Simulation summary

CCSD(T)//ωB97X-D3(BJ) gives gaseous AlMe2(SH) (name: dimethyl(sulfanyl)aluminium) (remark: not checked against measurements) a vertical ionization energy of 9.88 eV, an adiabatic ionization energy of 9.30 eV, an adiabatic electron affinity of 0.22 eV and an anion vertical detachment energy of 1.08 eV. r²SCAN+rVV10 gives a neutral Sn atom on Ge's site in H-terminated Ge(001)-(2×1) (1.28 nm² cell) (remark: this method missed its lab check) a segregation energy from the ninth atomic layer to the top atomic layer (negative if favourable) of -0.07 eV, a segregation energy from the ninth atomic layer to the second atomic layer (negative if favourable) of -0.11 eV, a segregation energy from the ninth atomic layer to the third atomic layer (between the dimer rows) (negative if favourable) of -0.22 eV, a segregation energy from the ninth atomic layer to the third atomic layer (under a dimer row) (negative if favourable) of 0.11 eV, a segregation energy from the ninth atomic layer to the fourth atomic layer (between the dimer rows) (negative if favourable) of -0.14 eV and a segregation energy from the ninth atomic layer to the fourth atomic layer (under a dimer row) (negative if favourable) of 0.13 eV. LAK + defect scattering theory predicts that a tungsten-on-silicon antisite (W$_{Si}$) in WSi$_{2}$ (I4/mmm) (remark: not checked against measurements; only the initial slope, as a whole at.% may add far less; may not be converged with the cell's size; spin-orbit coupling would change it) has a residual resistivity in the dilute limit (averaged over directions) of 62.2 μΩ cm per at.%. r²SCAN+rVV10//rev-vdW-DF2 gives Ir(CH$_{2}$CHCH)/Ir(211) (remark: the same calculation in rev-vdW-DF2 missed its lab check) a formation energy (against Ir(s), CH4(g) and H2(g)) of 2.10 eV. rev-vdW-DF2 predicts that the reaction HI* → H* + I* on Ni/Si-terminated NiSi(010) (axes b < a < c) (remark: this method missed its lab check; no saddle was found on the path) has an energy of the proposed path's top above the adsorbed reactant of 0.05 eV and an energy of the proposed path's top relative to the gas-phase reactant of -0.38 eV. optB88-vdW//r²SCAN+rVV10 predicts that the reaction SiMe2Cl2 → SiC2H6Cl* + Cl* (SiMe2Cl2 = dichlorodimethylsilane) on amorphous Si$_{3}$N$_{4}$ surface with 4.3 NH$_{2}$ nm⁻² and 4.3 NH nm⁻² (1.16 nm² cell) (remark: not checked against measurements; its edge-sharing tetrahedra may be unusually reactive; one patch of a glass that a learned potential made; the slab has a lower form) has a reaction energy (from the separated reactants to the adsorbed products) of -0.95 eV. r²SCAN on r²SCAN+rVV10 geometries predicts that the reaction Si-N + H2O → Si-OH + H-N of one molecule with one Si-N bond in amorphous Si4O5N2 (at one 1.84 Å bond picked for a low transition state and for a low product, with the attacked Si bonded to 3 O and 1 N, and the leaving N to 3 Si at angles of 110° and 142° to the bond) (remark: barely checked against measurements; a learned potential made the glass; probably about 0.2 eV too low, to judge by coupled cluster on molecules) has a transition-state energy (relative to the free gas and the empty glass) of 0.24 eV and an activation barrier (from the molecule's lowest state beside the bond) of 0.26 eV. scalar-relativistic LDA predicts that an isolated As⁰–Br⁰ atom pair (lowest electronic state found, head-on collision, by centre-of-mass energy) (remark: not checked against measurements) has a distance of closest approach (at 1000 eV) of 0.607 Å and a distance of closest approach (at 3000 eV) of 0.4225 Å. CCSD(T)//ωB97X-D3(BJ) predicts that the NH$_{2}$⁺ + MgI + 2e⁻ fragmentation channel of gas-phase MgI(NH$_{2}$) under electron impact (remark: not checked against measurements) has a thermochemical threshold energy at 0 K of 14.69 eV. ωB97M-V//ωB97X-D3(BJ) predicts that the gas-phase dissociative electron attachment e⁻ + InHMe → InH⁻ + CH3 (remark: not checked against measurements) has a thermochemical threshold energy at 0 K of 0.89 eV. HSE06 on r²SCAN geometries gives a Zn atom (bonded to 2 O and 1 H; to 3 O without the defect; 1.75 Å from the defect) at an O vacancy holding one H (charge -1; as H on metal; the missing O was bonded to 4 Zn; nearest metals Zn at 1.8 Å, Zn at 1.8 Å, Zn at 2.2 Å, Zn at 2.7 Å and Zn at 3.3 Å) in amorphous gallium zinc oxide with an atomic Ga:Zn ratio of 1:5 (remark: such values missed their lab check; a learned potential made the glass; metals trap two of the electrons, and in HSE06 such forms are almost never as stable as charge +1; the sign means little, as η is near 1) a quadrupole coupling C_Q of ⁶⁷Zn of -46.1 MHz. r²SCAN-D4/SMD//B3LYP-D4 predicts that the aqueous cleavage of the Si-O bond of SiH2(OSiH3)-OSiH3 (a cluster model of hydrogen silsesquioxane) by water (3 further explicit waters, in pure water, associative path) (remark: this method missed its lab check; in ωB97M-V/SMD it lies below a neighboring minimum, so is no barrier from that side; the vibrations don't confirm a saddle) has a Gibbs energy of the first transition state relative to the separated reactants (Si-O forms, 25 °C) of 43.1 kJ/mol. r²SCAN+rVV10 predicts that La substituting for Hf at the 180° domain wall on (100) in ferroelectric orthorhombic (Pca2_1) HfO$_{2}$ (with the tetragonal pattern kept and the polar layers in register, charge -1, defect at (0.5, 0, 0.5) of the non-polar parent's cell, one defect per 51 Å² of wall, wall moving with oxygen staying in its cation tetrahedron) (remark: not checked against measurements; the fixed cell favours places midway through a step; depends on the cell's width; uncorrected for its images' field, which can attract the wall) has a barrier for the wall to step through the defect (easier direction) of 0.017 eV, a barrier for the wall to step through the defect (harder direction) of 0.019 eV, a highest overall climb for the wall to pass the defect (easier direction) of 0.405 eV and a highest overall climb for the wall to pass the defect (harder direction) of 0.408 eV. r2SCAN gives an O vacancy holding one H in amorphous In-Zn oxide (In:Zn = 1:5) (charge +1, with H bonded to Zn at 1.66 Å, Zn at 1.81 Å, and 2.73 Å from the nearest O) (remark: a learned potential made the glass; this method's wavenumbers just missed their lab check) a highest harmonic wavenumber of H of 1448 cm-1 and a Bader charge of H of -0.45 e. PBEsol gives AlN (wurtzite), In content 25% of all cation sites, In in alternate (0001) layers only (stress-free, Al36In12N48 cell, uniform polarization reversal through the layered hexagonal structure) (remark: not checked against measurements) a switching barrier of 346.6 meV per formula unit, an energy of the reversed state relative to the start, with the dopants left in place of 0.1 meV per formula unit and a spontaneous polarization (half the charge switched along c) of 130.0 μC/cm². HSE06-D3//r²SCAN+rVV10 predicts that SiH$_{2}$Cl$_{2}$ adsorbed on the clean α-MoO$_{3}$(010) surface (coverage 0.77 per nm², reacted: split into SiHCl2 (on O) and H (on O), 1 Si-H bond opened) (remark: not checked against measurements; electrons probably enter the slab's conduction band, so it's sensitive to the cell and method; other products may be lower) has a reactive adsorption energy from the gas (negative if exothermic) of -1.86 eV.